crystal	space group	system	functional	remark	result
Cd₃S₂Se	Cmc2₁	-	DFT-r2SCAN	-	ΔHf -0.8 eV atom⁻¹
HfAgIn	P63/mmc	-	MACE-MPA-0 (machine-learned potential)	without LO-TO splitting	maximum zone-center phonon frequency (no LO-TO splitting) 180 cm^-1
LuScTe₂BrCl	Pmm2	(001) biaxial strain, ε = -3%	LDA (VWN)	-	calculated minimum direct energy gap 0.421 eV
Mg2YCu2	I4/mmm	-	DFT-r2SCAN	-	min. optical phonon freq. at Γ (imag. as negative) 115.7 cm^-1
Au₂CdHfSe₂Te₂	Fmm2	-	r²SCAN+D3(BJ)	-	orientationally averaged effective hole mass (harmonic average) 0.482 mₑ
ordered K₀.₅Na₀.₅ZrO₃	Cm	-	SevenNet-0 (machine-learned potential)	-	ΔHf -2.5 eV atom⁻¹
ordered Sc₀.₂Al₀.₄Ga₀.₄N	R3m	-	MACE-MPA-0 (machine-learned potential)	-	mean atomic volume 12 Å³ per atom
CdInGaSnAs₄	I-4	-	vdW-DF3-opt2	-	mixing energy relative to CdIn₂SnAs₄ and CdGa₂SnAs₄ in the I-42m structure -2.511 meV per atom